First-principles data

Calculations on Cmcm Hf₃AlN (021) on I4̄3d Y₂C₃ (110) with r²SCAN+rVV10 yield a work of separation of 2.72 J/m², a shortest distance across of 1.98 Å and a contact potential of 1.48 eV.
With r²SCAN+rVV10 with HSE06 band edges, we obtain for Fm3̄m GeTe (110) deposited on Pnma YAlO₃ (100) a valence offset (film less substrate) of 4.37 eV and a conduction offset (film less substrate) of -2.70 eV.
With r²SCAN+rVV10, we obtain for R32 Ni3S2(10-11) on Fm-3m Cu(100) a work of separation of 2.08 J/m², a shortest distance across of 2.28 Å and a contact potential of 0.0983 eV.
With r²SCAN+rVV10, we obtain for R3̄c AlF₃ (011̄2) on R3̄c Ga₂O₃ (101̄1), lattice match 2 a work of separation of 1.46 J/m², a shortest distance across of 1.87 Å and an interface dipole of 2.18 eV.